Relaxed structures from a DFT study of the reaction F* + SiF3* → SiF4 (ligand's removal by a reducing agent's fragment; following SiF4 → SiF3* + F*; the grafted Si is bonded to two Cu of the surface) on bare Cu(111)

They can include metastable forms and reference structures, such as a clean host or a free molecule. Learned potentials proposed many of the starting structures, and made any amorphous part.

A slab (Cu64F4Si), relaxed in r2SCAN+rVV10 with the first 32 atoms held:
69
Lattice="10.07 0 0 -5.035 8.7209 0 0 0 22.5" pbc="T T F"
Cu 0 1.454 6
Cu 2.518 1.454 6
Cu 5.035 1.454 6
Cu 7.553 1.454 6
Cu -1.259 3.634 6
Cu 1.259 3.634 6
Cu 3.776 3.634 6
Cu 6.294 3.634 6
Cu -2.517 5.814 6
Cu 0 5.814 6
Cu 2.517 5.814 6
Cu 5.035 5.814 6
Cu -3.776 7.994 6
Cu -1.259 7.994 6
Cu 1.259 7.994 6
Cu 3.776 7.994 6
Cu 1.259 0.727 8.056
Cu 3.776 0.727 8.056
Cu 6.294 0.727 8.056
Cu 8.811 0.727 8.056
Cu 0 2.907 8.056
Cu 2.517 2.907 8.056
Cu 5.035 2.907 8.056
Cu 7.552 2.907 8.056
Cu -1.259 5.087 8.056
Cu 1.259 5.087 8.056
Cu 3.776 5.087 8.056
Cu 6.294 5.087 8.056
Cu -2.518 7.267 8.056
Cu 0 7.267 8.056
Cu 2.518 7.267 8.056
Cu 5.035 7.267 8.056
Cu -0.009 0.017 10.102
Cu 2.51 0.004 10.096
Cu 5.033 0 10.088
Cu 7.55 0.003 10.09
Cu 1.253 2.182 10.085
Cu 3.77 2.181 10.096
Cu 6.29 2.199 10.121
Cu 8.803 2.183 10.079
Cu -0.007 4.358 10.101
Cu 2.504 4.361 10.101
Cu 5.036 4.37 10.112
Cu 7.548 4.361 10.131
Cu -1.278 6.535 10.117
Cu 1.255 6.547 10.085
Cu 3.786 6.537 10.12
Cu 6.287 6.538 10.116
Cu 5.021 1.438 12.128
Cu 7.548 1.432 12.124
Cu 2.516 1.451 12.135
Cu -1.235 3.618 12.138
Cu 3.741 3.62 12.105
Cu 0.014 5.824 12.123
Cu 2.492 5.819 12.13
Cu -3.783 8.035 12.111
Cu -1.254 8.011 12.126
Cu 1.251 7.995 12.128
Cu 3.758 8.01 12.135
Cu -0.006 1.476 12.152
Cu 1.255 3.636 12.154
Cu 6.28 3.562 12.174
Cu -2.459 5.857 12.176
Cu 4.965 5.855 12.177
F 6.293 5.087 13.529
Si -0.155 2.149 14.319
F -1.264 3.225 14.747
F 1.189 2.704 14.972
F 9.552 0.859 15.171

A slab (Cu64F4Si), relaxed in r2SCAN+rVV10 with the first 32 atoms held:
69
Lattice="10.07 0 0 -5.035 8.7209 0 0 0 22.5" pbc="T T F"
Cu 0 1.454 6
Cu 2.518 1.454 6
Cu 5.035 1.454 6
Cu 7.553 1.454 6
Cu -1.259 3.634 6
Cu 1.259 3.634 6
Cu 3.776 3.634 6
Cu 6.294 3.634 6
Cu -2.517 5.814 6
Cu 0 5.814 6
Cu 2.517 5.814 6
Cu 5.035 5.814 6
Cu -3.776 7.994 6
Cu -1.259 7.994 6
Cu 1.259 7.994 6
Cu 3.776 7.994 6
Cu 1.259 0.727 8.056
Cu 3.776 0.727 8.056
Cu 6.294 0.727 8.056
Cu 8.811 0.727 8.056
Cu 0 2.907 8.056
Cu 2.517 2.907 8.056
Cu 5.035 2.907 8.056
Cu 7.552 2.907 8.056
Cu -1.259 5.087 8.056
Cu 1.259 5.087 8.056
Cu 3.776 5.087 8.056
Cu 6.294 5.087 8.056
Cu -2.518 7.267 8.056
Cu 0 7.267 8.056
Cu 2.518 7.267 8.056
Cu 5.035 7.267 8.056
Cu 2.512 0.002 10.096
Cu 5.028 0 10.089
Cu 7.546 0.018 10.118
Cu 10.064 0 10.091
Cu 1.256 2.184 10.091
Cu 3.769 2.204 10.11
Cu 6.293 2.186 10.117
Cu 8.8 2.186 10.12
Cu -0.02 4.356 10.118
Cu 2.511 4.367 10.078
Cu 5.046 4.354 10.101
Cu 7.546 4.358 10.117
Cu -1.262 6.545 10.089
Cu 1.271 6.533 10.105
Cu 3.767 6.542 10.079
Cu 6.27 6.535 10.11
Cu 0.025 1.438 12.112
Cu 4.997 1.437 12.105
Cu 2.51 1.458 12.134
Cu 1.264 3.633 12.119
Cu 0.001 5.832 12.123
Cu -2.523 5.853 12.105
Cu -3.785 7.997 12.134
Cu -1.268 7.999 12.133
Cu 1.243 7.983 12.122
Cu 3.779 7.989 12.118
Cu 7.547 1.383 12.179
Cu -1.202 3.672 12.179
Cu 3.755 3.668 12.165
Cu 6.233 3.667 12.167
Cu 2.523 5.81 12.167
Cu 4.995 5.815 12.164
F 7.545 2.91 13.539
Si 3.875 5.004 14.264
F 5.143 5.698 14.938
F 2.633 5.792 14.887
F 3.808 3.573 14.964

A slab (Cu64F4Si), relaxed in r2SCAN+rVV10 with the first 32 atoms held:
69
Lattice="10.07 0 0 -5.035 8.7209 0 0 0 22.5" pbc="T T F"
Cu 0 1.454 6
Cu 2.518 1.454 6
Cu 5.035 1.454 6
Cu 7.553 1.454 6
Cu -1.259 3.634 6
Cu 1.259 3.634 6
Cu 3.776 3.634 6
Cu 6.294 3.634 6
Cu -2.517 5.814 6
Cu 0 5.814 6
Cu 2.517 5.814 6
Cu 5.035 5.814 6
Cu -3.776 7.994 6
Cu -1.259 7.994 6
Cu 1.259 7.994 6
Cu 3.776 7.994 6
Cu 1.259 0.727 8.056
Cu 3.776 0.727 8.056
Cu 6.294 0.727 8.056
Cu 8.811 0.727 8.056
Cu 0 2.907 8.056
Cu 2.517 2.907 8.056
Cu 5.035 2.907 8.056
Cu 7.552 2.907 8.056
Cu -1.259 5.087 8.056
Cu 1.259 5.087 8.056
Cu 3.776 5.087 8.056
Cu 6.294 5.087 8.056
Cu -2.518 7.267 8.056
Cu 0 7.267 8.056
Cu 2.518 7.267 8.056
Cu 5.035 7.267 8.056
Cu 5.031 0.014 10.123
Cu 7.544 0 10.092
Cu 10.062 0.003 10.094
Cu -1.262 2.196 10.105
Cu 1.251 2.188 10.095
Cu 3.779 2.188 10.117
Cu 6.283 2.187 10.116
Cu -0.007 4.367 10.076
Cu 2.523 4.359 10.121
Cu 5.03 4.357 10.114
Cu 7.542 4.358 10.128
Cu -3.771 6.541 10.101
Cu -1.26 6.543 10.075
Cu 1.238 6.536 10.094
Cu 3.766 6.544 10.093
Cu -2.52 8.72 10.097
Cu 2.481 1.441 12.108
Cu 7.575 1.438 12.111
Cu -0.005 1.452 12.131
Cu 1.241 3.638 12.125
Cu -2.516 5.837 12.142
Cu -0.021 5.809 12.142
Cu 2.501 5.834 12.131
Cu 5.027 5.855 12.107
Cu -3.788 8.003 12.13
Cu -1.271 7.99 12.129
Cu 1.26 7.983 12.132
Cu 3.768 7.999 12.135
Cu 5.031 1.389 12.179
Cu -1.246 3.636 12.159
Cu 3.709 3.675 12.177
Cu 6.345 3.672 12.175
F 5.025 2.916 13.542
Si -0.528 5.497 14.329
F -0.912 4.025 14.824
F -1.693 6.414 14.918
F 0.756 5.877 15.184

A slab (Cu64F4Si), relaxed in r2SCAN+rVV10 with the first 32 atoms held:
69
Lattice="10.07 0 0 -5.035 8.7209 0 0 0 22.5" pbc="T T F"
Cu 0 1.454 6
Cu 2.518 1.454 6
Cu 5.035 1.454 6
Cu 7.552 1.454 6
Cu -1.259 3.634 6
Cu 1.259 3.634 6
Cu 3.776 3.634 6
Cu 6.294 3.634 6
Cu -2.518 5.814 6
Cu 0 5.814 6
Cu 2.518 5.814 6
Cu 5.035 5.814 6
Cu -3.776 7.994 6
Cu -1.259 7.994 6
Cu 1.259 7.994 6
Cu 3.776 7.994 6
Cu 1.259 0.727 8.056
Cu 3.776 0.727 8.056
Cu 6.294 0.727 8.056
Cu 8.811 0.727 8.056
Cu 0 2.907 8.056
Cu 2.518 2.907 8.056
Cu 5.035 2.907 8.056
Cu 7.552 2.907 8.056
Cu -1.259 5.087 8.056
Cu 1.259 5.087 8.056
Cu 3.776 5.087 8.056
Cu 6.294 5.087 8.056
Cu -2.518 7.267 8.056
Cu 0 7.267 8.056
Cu 2.518 7.267 8.056
Cu 5.035 7.267 8.056
Cu 2.514 0.002 10.093
Cu 5.038 0.005 10.093
Cu 7.544 0.011 10.088
Cu 10.055 0.005 10.097
Cu 1.249 2.183 10.103
Cu 3.775 2.181 10.098
Cu 6.29 2.196 10.105
Cu 8.805 2.185 10.08
Cu -0.012 4.362 10.107
Cu 2.511 4.368 10.091
Cu 5.038 4.364 10.121
Cu 7.543 4.359 10.127
Cu -1.278 6.535 10.118
Cu 3.783 6.539 10.122
Cu 6.288 6.535 10.115
Cu 1.254 6.55 10.087
Cu 5.016 1.44 12.135
Cu 7.556 1.448 12.135
Cu -0.003 1.453 12.135
Cu 2.509 1.457 12.134
Cu -1.231 3.622 12.143
Cu 1.258 3.638 12.133
Cu 3.735 3.622 12.109
Cu 0.013 5.824 12.129
Cu 2.491 5.82 12.131
Cu -3.782 8.032 12.107
Cu -1.256 8.013 12.128
Cu 1.251 7.998 12.133
Cu 3.757 8.01 12.136
Cu 6.276 3.564 12.178
Cu -2.46 5.858 12.177
Cu 4.962 5.853 12.177
F 6.29 5.105 13.534
Si 7.753 1.886 14.337
F -1.533 3.224 14.742
F 8.527 0.731 15.108
F 6.351 2.004 15.076

A slab (Cu64F4Si), relaxed in r2SCAN+rVV10 with the first 32 atoms held:
69
Lattice="10.07 0 0 -5.035 8.7209 0 0 0 25" pbc="T T F"
Cu 0 1.454 6
Cu 2.518 1.454 6
Cu 5.035 1.454 6
Cu 7.553 1.454 6
Cu -1.259 3.634 6
Cu 1.259 3.634 6
Cu 3.776 3.634 6
Cu 6.294 3.634 6
Cu -2.517 5.814 6
Cu 0 5.814 6
Cu 2.517 5.814 6
Cu 5.035 5.814 6
Cu -3.776 7.994 6
Cu -1.259 7.994 6
Cu 1.259 7.994 6
Cu 3.776 7.994 6
Cu 1.259 0.727 8.056
Cu 3.776 0.727 8.056
Cu 6.294 0.727 8.056
Cu 8.811 0.727 8.056
Cu 0 2.907 8.056
Cu 2.517 2.907 8.056
Cu 5.035 2.907 8.056
Cu 7.552 2.907 8.056
Cu -1.259 5.087 8.056
Cu 1.259 5.087 8.056
Cu 3.776 5.087 8.056
Cu 6.294 5.087 8.056
Cu -2.518 7.267 8.056
Cu 0 7.267 8.056
Cu 2.518 7.267 8.056
Cu 5.035 7.267 8.056
Cu -0.009 0.018 10.102
Cu 2.509 0.004 10.096
Cu 5.033 0 10.088
Cu 7.549 0.003 10.089
Cu 1.253 2.183 10.086
Cu 3.77 2.181 10.096
Cu 6.29 2.199 10.121
Cu 8.803 2.183 10.08
Cu -0.007 4.358 10.101
Cu 2.504 4.361 10.1
Cu 5.036 4.37 10.112
Cu 7.548 4.361 10.131
Cu -1.279 6.535 10.116
Cu 1.255 6.548 10.084
Cu 3.786 6.538 10.119
Cu 6.287 6.538 10.116
Cu 5.02 1.438 12.127
Cu 7.548 1.432 12.125
Cu 2.515 1.451 12.135
Cu -1.235 3.618 12.138
Cu 3.742 3.62 12.105
Cu 0.014 5.824 12.121
Cu 2.493 5.819 12.13
Cu -3.783 8.035 12.111
Cu -1.254 8.011 12.126
Cu 1.251 7.995 12.128
Cu 3.758 8.01 12.135
Cu -0.007 1.475 12.155
Cu 1.257 3.636 12.152
Cu 6.28 3.562 12.174
Cu -2.459 5.857 12.175
Cu 4.965 5.855 12.177
F 6.293 5.087 13.529
Si -0.135 2.161 14.318
F -1.233 3.253 14.735
F 1.218 2.721 14.949
F -0.497 0.89 15.197
